Calculated properties

Within TASK on r2SCAN geometries, anatase TiO₂ (I41/amd) with a 1.56% Zr fraction on the Ti sublattice (4.6×10²⁰ cm⁻³) (periodically repeated neutral dopants, lattice constants fixed at the undoped r2SCAN values, no SOC) (remark: the same calculation in HSE06 missed its lab check) is found to have a theoretical dopant-induced band-gap change ΔE_g between host-derived band edges of 0.018 eV. Within r²SCAN, β-Ga₂O₃ (space group C2/m) doped with 6.3×10²⁰ cm⁻³ V substituting for 1.67% of the Ga (ordered neutral dopants, site CN = 6 (O neighbors), undoped-host lattice (r2SCAN), w/o SOC) (remark: not checked against measurements; other states lie between the host-like edges) is found to have a theoretical dopant-induced band-gap change ΔE_g between host-derived band edges of 0.052 eV. Within TASK on r2SCAN+rVV10 geometries, O-doped 2H-WSe₂ (P63/mmc, 6.25% of Se sites substituted, 2.0×10²¹ cm⁻³) (periodically doped bulk layered solid, neutral dopants, cell held at the pristine r2SCAN+rVV10 size and shape, no spin-orbit interaction) (remark: the same calculation in HSE06 missed its lab check; other states lie between the host-like edges) is found to have a theoretical dopant-induced band-gap change ΔE_g between host-derived band edges of -0.059 eV. Within HSE06 on r2SCAN geometries, BP (F-43m) with 6.25% of the P atoms replaced by Te (2.7×10²¹ cm⁻³) (periodically repeated neutral dopants, lattice constants fixed at the undoped r2SCAN values, no SOC) (remark: this method missed its lab check) is found to have a theoretical dopant-induced band-gap change ΔE_g between host-derived band edges of -0.149 eV. 2H-MoS2 (P63/mmc) with P on 1.56% of the S sites (5.8×10²⁰ cm⁻³) (bulk layered crystal, periodic array of neutral dopants, at the undoped r2SCAN+rVV10 lattice, no spin-orbit coupling) was studied in TASK on r2SCAN+rVV10 geometries (remark: the same calculation in HSE06 missed its lab check; the band edge that is followed isn't the host's outermost in this method), where its theoretical dopant-induced band-gap change ΔE_g between host-derived band edges equals -0.062 eV. Within HSE06 on r2SCAN+rVV10 geometries, 2H-MoSe₂ (P63/mmc) with a substitutional Sb_Se density of 6.7×10²⁰ cm⁻³ (2.08% of the Se sublattice) (periodically doped bulk layered solid, neutral dopants, cell held at the pristine r2SCAN+rVV10 size and shape, no spin-orbit interaction) (remark: this method missed its lab check) is found to have a theoretical dopant-induced band-gap change ΔE_g between host-derived band edges of -0.089 eV. F-43m InSb containing 2.3×10²⁰ cm⁻³ of Si_In defects (1.56% of In sites) (non-SOC calculation, ordered array of charge-neutral dopants, undoped r2SCAN+rVV10 cell parameters) was studied in LAK on r2SCAN geometries (remark: the same calculation in HSE06 missed its lab check), where its theoretical dopant-induced band-gap change ΔE_g between host-derived band edges equals -0.081 eV. Within LAK on r2SCAN geometries, 4H-SiC (P63mc) with Cd on 1.56% of the C sites (7.6×10²⁰ cm⁻³) (periodic array of neutral dopants, site beside 4 Si (hexagonal), at the undoped r2SCAN lattice, site symmetry 3m, no spin-orbit coupling) (remark: not checked against measurements; other states lie between the host-like edges) is found to have a theoretical dopant-induced band-gap change ΔE_g between host-derived band edges of 0.134 eV. Within LAK on r2SCAN geometries, MgZnO2 (Pmc21) with Ce on 6.25% of the Zn sites (1.3×10²¹ cm⁻³) (ordered alloy, periodic array of neutral dopants, at the undoped r2SCAN lattice, no spin-orbit coupling) (remark: the same calculation in HSE06 missed its lab check) is found to have a theoretical dopant-induced band-gap change ΔE_g between host-derived band edges of 0.085 eV. Within r²SCAN, InGaZnO4 (R3m) with Si on 4% of the Ga sites (4.9×10²⁰ cm⁻³) (crystal with Ga and Zn in separate layers, periodic array of neutral dopants, at the undoped r2SCAN lattice, no spin-orbit coupling) (remark: the same calculation in HSE06 missed its lab check) is found to have a theoretical dopant-induced band-gap change ΔE_g between host-derived band edges of -0.009 eV. Within TASK on r2SCAN geometries, InAlP₂:Sn (P-4m2, 12.5% of In sites, [Sn] = 1.4×10²¹ cm⁻³) (ordered alloy, neutral dopants in a periodic supercell, undoped r2SCAN lattice parameters, without SOC) (remark: the same calculation in HSE06 missed its lab check; the band edge that is followed isn't the host's outermost in this method; its carriers are neither clearly free nor bound) is found to have a theoretical dopant-induced band-gap change ΔE_g between host-derived band edges of -0.069 eV. Within r²SCAN, tin-doped diamond (Fd-3m, 3.12% of C sites substituted, 5.5×10²¹ cm⁻³) (periodically repeated neutral dopants, lattice constants fixed at the undoped r2SCAN values, no SOC) (remark: the same calculation in HSE06 missed its lab check; other states lie between the host-like edges) is found to have a theoretical dopant-induced band-gap change ΔE_g between host-derived band edges of -0.771 eV. Within TASK on r2SCAN geometries, Zn2SnO4 (P4122) with F on 1.56% of the O sites (7.7×10²⁰ cm⁻³) (periodic array of neutral dopants, site beside 3 Zn and 1 Sn, at the undoped r2SCAN lattice, site symmetry 1, no spin-orbit coupling) (remark: the same calculation in HSE06 missed its lab check; another form is close in energy, and other methods may prefer it) is found to have a theoretical dopant-induced band-gap change ΔE_g between host-derived band edges of -0.066 eV. Within r²SCAN, α-Ga₂O₃:Mo (R-3c) with Mo_Ga on 6.25% of Ga sites, 2.6×10²¹ cm⁻³ (periodically repeated neutral dopants, lattice constants fixed at the undoped r2SCAN values, no SOC) (remark: not checked against measurements; other states lie between the host-like edges) is found to have a theoretical dopant-induced band-gap change ΔE_g between host-derived band edges of 0.287 eV. 2H-WS₂ (P63/mmc) with a substitutional Te_S density of 3.7×10²⁰ cm⁻³ (1% of the S sublattice) (periodically doped bulk layered solid, neutral dopants, cell held at the pristine r2SCAN+rVV10 size and shape, no spin-orbit interaction) was studied in LAK on r2SCAN+rVV10 geometries (remark: the same calculation in HSE06 missed its lab check), where its theoretical dopant-induced band-gap change ΔE_g between host-derived band edges equals -0.016 eV. R3m InGaZnO₄ with B substituted for 6.25% of the Zn atoms (7.7×10²⁰ cm⁻³) (periodically doped crystal, Ga and Zn segregated by layer, neutral dopants in a C_s configuration, cell held at the pristine r2SCAN size and shape, no spin-orbit interaction) was studied in TASK on r2SCAN geometries (remark: the same calculation in HSE06 missed its lab check; another form is close in energy, and other methods may prefer it), where its theoretical dopant-induced band-gap change ΔE_g between host-derived band edges equals -0.049 eV. Within LAK on r2SCAN+rVV10 geometries, substitutionally Ta-doped HfS₂ (P-3m1, 11.1% of Hf sites, 1.7×10²¹ cm⁻³) (periodically doped bulk layered solid, neutral dopants, cell held at the pristine r2SCAN+rVV10 size and shape, no spin-orbit interaction) (remark: the same calculation in HSE06 missed its lab check) is found to have a theoretical dopant-induced band-gap change ΔE_g between host-derived band edges of -0.199 eV. InP (F-43m) with As on 1.56% of the P sites (3.1×10²⁰ cm⁻³) (periodic array of neutral dopants, at the undoped r2SCAN+rVV10 lattice, no spin-orbit coupling) was studied in LAK on r2SCAN geometries (remark: the same calculation in HSE06 missed its lab check), where its theoretical dopant-induced band-gap change ΔE_g between host-derived band edges equals -0.009 eV. cubic BN (F-43m) with O on 3.12% of the N sites (2.7×10²¹ cm⁻³) (periodic array of neutral dopants, at the undoped r2SCAN lattice, no spin-orbit coupling) was studied in TASK on r2SCAN geometries (remark: the same calculation in HSE06 missed its lab check), where its theoretical dopant-induced band-gap change ΔE_g between host-derived band edges equals -0.027 eV. cubic BN (F-43m) doped with Mg on 6.25% of the B sites (5.3×10²¹ cm⁻³) (periodically repeated neutral dopants, lattice constants fixed at the undoped r2SCAN values, no SOC) was studied in TASK on r2SCAN geometries (remark: the same calculation in HSE06 missed its lab check), where its theoretical dopant-induced band-gap change ΔE_g between host-derived band edges equals -0.218 eV. Within r²SCAN, MgZnO₂ in space group Pmc2₁ doped to 2.6×10²¹ cm⁻³ with Ga on the Mg sublattice (12.5% of sites) (ordered alloy, neutral dopants in a periodic supercell, undoped r2SCAN lattice parameters, without SOC) (remark: the same calculation in HSE06 missed its lab check) is found to have a theoretical dopant-induced band-gap change ΔE_g between host-derived band edges of -0.226 eV. 2H-WSe₂ (P63/mmc) with a substitutional P_Se density of 6.7×10²⁰ cm⁻³ (2.08% of the Se sublattice) (periodically doped bulk layered solid, neutral dopants, cell held at the pristine r2SCAN+rVV10 size and shape, no spin-orbit interaction) was studied in HSE06 on r2SCAN+rVV10 geometries (remark: this method missed its lab check), where its theoretical dopant-induced band-gap change ΔE_g between host-derived band edges equals -0.138 eV. Within TASK on r2SCAN geometries, BAs (F-43m) with O on 1.56% of the As sites (5.7×10²⁰ cm⁻³) (periodic array of neutral dopants, at the undoped r2SCAN lattice, site symmetry mm2, no spin-orbit coupling) (remark: not checked against measurements; another form is close in energy, and other methods may prefer it; other states lie between the host-like edges) is found to have a theoretical dopant-induced band-gap change ΔE_g between host-derived band edges of 0.059 eV. Within HSE06 on r2SCAN+rVV10 geometries, Se-doped 2H-MoS₂ (P63/mmc, 6.25% of S sites substituted, 2.3×10²¹ cm⁻³) (periodically doped bulk layered solid, neutral dopants, cell held at the pristine r2SCAN+rVV10 size and shape, no spin-orbit interaction) (remark: this method missed its lab check) is found to have a theoretical dopant-induced band-gap change ΔE_g between host-derived band edges of -0.033 eV.